VLiOS (space group No. 156) | PET-OMat-S (machine-learned potential) (remark: doubtful: it relaxed to a cell whose proportions differ from the given one's by over 8%) | atomic volume: 13.1 Å³ per atom